crystal  space group  method  enthalpy of formation [eV atom⁻¹]
Na1 Nb1 S3  Amm2  DFT (PBEsol)  -0.9